Within SevenNet-l3i5 (machine-learned potential), Mg6AgSn (space group P4/mmm) is found to have a C44 of 10.48 GPa, a VRH Poisson's ratio of 0.390, a longitudinal sound velocity vl (polycrystalline) of 4.045 km/s, a transverse elastic wave velocity in the polycrystal of 1.718 km/s and a Debye temperature from elastic constants of 207.2 K. Within SevenNet-0 (machine-learned potential), LiInGe2O6 (space group R3) is found to have a C44 of 66.45 GPa, a VRH Poisson's ratio of 0.279, a longitudinal sound velocity vl (polycrystalline) of 6.389 km/s, a transverse elastic wave velocity in the polycrystal of 3.538 km/s and a Debye temperature from elastic constants of 540.8 K. Sc2ZrNbGe2 (space group P-4m2) was studied in MACE-MPA-0 (machine-learned potential), where its C44 equals 52.29 GPa and its VRH Poisson's ratio equals 0.313. CdIn4As4Se (space group R3m) was studied in PET-MAD-S 1.6 (machine-learned potential), where its C44 equals 18.42 GPa, its VRH Poisson's ratio equals 0.322, its longitudinal sound velocity vl (polycrystalline) equals 3.862 km/s, its transverse elastic wave velocity in the polycrystal equals 1.978 km/s and its Debye temperature from elastic constants equals 215.9 K. Within PET-OMat-S (machine-learned potential), MgV2Rh3 (space group P4/mmm) is found to have a C44 of 87.14 GPa, a VRH Poisson's ratio of 0.299, a longitudinal sound velocity vl (polycrystalline) of 5.411 km/s, a transverse elastic wave velocity in the polycrystal of 2.896 km/s and a Debye temperature from elastic constants of 396.5 K. Within MACE-MPA-0 (machine-learned potential), ZrTaGaC (space group P-3m1) is found to have a C44 of 102.3 GPa, a VRH Poisson's ratio of 0.249, a longitudinal sound velocity vl (polycrystalline) of 5.343 km/s, a transverse elastic wave velocity in the polycrystal of 3.090 km/s and a Debye temperature from elastic constants of 408.1 K. Within MACE-MPA-0 (machine-learned potential), LaZnPN (space group R3m) (remark: doubtful: it relaxed to a cell whose proportions differ from the given one's by over 8%) is found to have a C44 of 20.42 GPa, a VRH Poisson's ratio of 0.353, a longitudinal sound velocity vl (polycrystalline) of 3.775 km/s, a transverse elastic wave velocity in the polycrystal of 1.799 km/s and a Debye temperature from elastic constants of 221.2 K. Within PET-OMat-S (machine-learned potential), ScRhCuSi2 (space group I-4m2) is found to have a C44 of 66.55 GPa, a VRH Poisson's ratio of 0.337, a longitudinal sound velocity vl (polycrystalline) of 5.902 km/s, a transverse elastic wave velocity in the polycrystal of 2.926 km/s and a Debye temperature from elastic constants of 395.1 K. Within PET-OMat-S (machine-learned potential), NbPt2 (space group I4/mmm) is found to have a C44 of 89.22 GPa and a VRH Poisson's ratio of 0.365. Within vdW-DF-cx, Ca2AuCu (space group Fm-3m) is found to have a C44 of 37.37 GPa, a VRH Poisson's ratio of 0.291, a longitudinal sound velocity vl (polycrystalline) of 3.842 km/s, a transverse elastic wave velocity in the polycrystal of 2.084 km/s and a Debye temperature from elastic constants of 246.2 K. Hf2V2W3 (space group R-3m) was studied in SevenNet-0 (machine-learned potential), where its C44 equals 14.30 GPa, its VRH Poisson's ratio equals 0.467, its longitudinal sound velocity vl (polycrystalline) equals 3.917 km/s, its transverse elastic wave velocity in the polycrystal equals 0.974 km/s and its Debye temperature from elastic constants equals 129.5 K. Within MACE-MPA-0 (machine-learned potential), RbCd4P2Bi (space group R-3m) is found to have a C44 of 13.30 GPa, a VRH Poisson's ratio of 0.309, a longitudinal sound velocity vl (polycrystalline) of 3.008 km/s, a transverse elastic wave velocity in the polycrystal of 1.581 km/s and a Debye temperature from elastic constants of 172.1 K. Hg3Zn2Te5 (space group I-4m2) was studied in Stillinger-Weber (force field), where its C44 equals 17.82 GPa, its VRH Poisson's ratio equals 0.343, its longitudinal sound velocity vl (polycrystalline) equals 3.062 km/s, its transverse elastic wave velocity in the polycrystal equals 1.495 km/s and its Debye temperature from elastic constants equals 158.4 K. Zr2MoAu (space group Fm-3m) was studied in HSE06 hybrid DFT, where its C44 equals 62.54 GPa, its VRH Poisson's ratio equals 0.344, its longitudinal sound velocity vl (polycrystalline) equals 4.715 km/s, its transverse elastic wave velocity in the polycrystal equals 2.298 km/s and its Debye temperature from elastic constants equals 288.4 K. Within SevenNet-0 (machine-learned potential), Nb6CN2 (space group P-31m) is found to have a C44 of 74.31 GPa, a VRH Poisson's ratio of 0.380, a longitudinal sound velocity vl (polycrystalline) of 6.621 km/s, a transverse elastic wave velocity in the polycrystal of 2.914 km/s and a Debye temperature from elastic constants of 406.2 K. Ta4Mo (space group R-3m) was studied in MACE-MPA-0 (machine-learned potential), where its C44 equals 64.12 GPa, its VRH Poisson's ratio equals 0.386, its longitudinal sound velocity vl (polycrystalline) equals 4.390 km/s, its transverse elastic wave velocity in the polycrystal equals 1.889 km/s and its Debye temperature from elastic constants equals 244.1 K. Within DFT-LDA, In4NAs2Bi (space group I-4) is found to have a C44 of 30.31 GPa, a VRH Poisson's ratio of 0.335, a longitudinal sound velocity vl (polycrystalline) of 3.795 km/s, a transverse elastic wave velocity in the polycrystal of 1.891 km/s and a Debye temperature from elastic constants of 214.0 K. Within DFT (PBEsol), Mg3Cd5S5Te3 (space group P3m1) is found to have a C44 of 11.87 GPa, a VRH Poisson's ratio of 0.368, a longitudinal sound velocity vl (polycrystalline) of 3.897 km/s, a transverse elastic wave velocity in the polycrystal of 1.781 km/s and a Debye temperature from elastic constants of 198.4 K. Within PET-MAD-S 1.6 (machine-learned potential), Y4Au3Cd (space group P4/mmm) is found to have a C44 of 29.64 GPa, a VRH Poisson's ratio of 0.336, a longitudinal sound velocity vl (polycrystalline) of 3.538 km/s, a transverse elastic wave velocity in the polycrystal of 1.760 km/s and a Debye temperature from elastic constants of 204.2 K. Within PET-OMAD-S (machine-learned potential), LaIrGaN (space group P4/nmm) is found to have a C44 of 35.02 GPa, a VRH Poisson's ratio of 0.342, a longitudinal sound velocity vl (polycrystalline) of 4.373 km/s, a transverse elastic wave velocity in the polycrystal of 2.142 km/s and a Debye temperature from elastic constants of 277.4 K. Within MACE-MPA-0 (machine-learned potential), LuInS2 (space group P63/mmc) is found to have a C44 of 21.30 GPa, a VRH Poisson's ratio of 0.231, a longitudinal sound velocity vl (polycrystalline) of 3.487 km/s, a transverse elastic wave velocity in the polycrystal of 2.064 km/s and a Debye temperature from elastic constants of 233.2 K. MoAu2Ag (space group P4/mmm) was studied in MACE-MPA-0 (machine-learned potential), where its C44 equals 55.86 GPa, its VRH Poisson's ratio equals 0.369, its longitudinal sound velocity vl (polycrystalline) equals 3.773 km/s, its transverse elastic wave velocity in the polycrystal equals 1.719 km/s and its Debye temperature from elastic constants equals 223.9 K. Co4Sb4TeSe3 (space group R3) was studied in PET-OMat-S (machine-learned potential), where its C44 equals 72.33 GPa, its highest zone-center phonon frequency of the computed cell equals 269.8 cm-1, its VRH Poisson's ratio equals 0.238, its longitudinal sound velocity vl (polycrystalline) equals 4.923 km/s, its transverse elastic wave velocity in the polycrystal equals 2.886 km/s and its Debye temperature from elastic constants equals 357.7 K. AgYZn4 (space group P6/mmm) was studied in MACE-MPA-0 (machine-learned potential), where its C44 equals 22.36 GPa, its VRH Poisson's ratio equals 0.298, its longitudinal sound velocity vl (polycrystalline) equals 3.901 km/s, its transverse elastic wave velocity in the polycrystal equals 2.091 km/s and its Debye temperature from elastic constants equals 265.1 K. ScNi2P2 (space group I4/mmm) was studied in PET-OMat-S (machine-learned potential), where its C44 equals 72.81 GPa, its VRH Poisson's ratio equals 0.315, its longitudinal sound velocity vl (polycrystalline) equals 6.578 km/s, its transverse elastic wave velocity in the polycrystal equals 3.422 km/s and its Debye temperature from elastic constants equals 483.8 K. Cu3Sn2Pb (space group R32) was studied in PET-OMat-S (machine-learned potential), where its C44 equals 34.13 GPa, its VRH Poisson's ratio equals 0.316, its longitudinal sound velocity vl (polycrystalline) equals 3.428 km/s, its transverse elastic wave velocity in the polycrystal equals 1.778 km/s and its Debye temperature from elastic constants equals 217.6 K. Within PET-OMat-S+D3(BJ) (machine-learned potential), Sr2SCl2 (space group P-3m1) is found to have a C44 of 21.64 GPa and a VRH Poisson's ratio of 0.279. Within PET-OMat-S (machine-learned potential), IrPd (space group P4/mmm) is found to have a C44 of 154.3 GPa, a VRH Poisson's ratio of 0.297, a longitudinal sound velocity vl (polycrystalline) of 4.918 km/s, a transverse elastic wave velocity in the polycrystal of 2.645 km/s and a Debye temperature from elastic constants of 358.3 K. Within EAM (force field), TiCuAl5 (space group P4/mmm) (remark: doubtful: it relaxed to a cell whose proportions differ from the given one's by over 8%) is found to have a C44 of 21.53 GPa, a VRH Poisson's ratio of 0.387, a longitudinal sound velocity vl (polycrystalline) of 5.459 km/s, a transverse elastic wave velocity in the polycrystal of 2.344 km/s and a Debye temperature from elastic constants of 304.2 K. Na2Zn2GeSn (space group P-6m2) was studied in PET-OMat-S (machine-learned potential), where its C44 equals 16.23 GPa, its VRH Poisson's ratio equals 0.264, its longitudinal sound velocity vl (polycrystalline) equals 3.610 km/s, its transverse elastic wave velocity in the polycrystal equals 2.044 km/s and its Debye temperature from elastic constants equals 244.7 K. RhIn2 (space group P4/mmm) was studied in SevenNet-0 (machine-learned potential), where its C44 equals 11.97 GPa, its VRH Poisson's ratio equals 0.407, its longitudinal sound velocity vl (polycrystalline) equals 3.679 km/s, its transverse elastic wave velocity in the polycrystal equals 1.459 km/s and its Debye temperature from elastic constants equals 176.3 K. Within GFN1-xTB (tight binding), Al5P4As (space group I-4m2) is found to have a C44 of 47.23 GPa, a VRH Poisson's ratio of 0.277, an empirically predicted hardness HV of 5.460 GPa, a longitudinal sound velocity vl (polycrystalline) of 6.743 km/s, a transverse elastic wave velocity in the polycrystal of 3.743 km/s and a Debye temperature from elastic constants of 446.6 K.